Computed values

trigonal Mg2PdF6 (P-31m) by DFT (r2SCAN) -> enthalpy of formation -2.99 eV/atom
VN2O7 (P1) by r²SCAN+U+rVV10 -> enthalpy of formation -0.93 eV/atom